formula  symmetry  method  result
PdAgSn4  P4/mmm  RPA@r²SCAN  formation energy -0.12 eV per atom
trigonal MgPb₃Sn₂S₆  P3m1  r²SCAN  lattice constant a 4.084 Å; lattice constant c 20.29 Å; density 6.095 g/cm³; mean distance to the nearest neighbour 2.872 Å; shortest distance from S to its first shell of neighbours 2.719 Å; longest distance from S to its first shell of neighbours 2.993 Å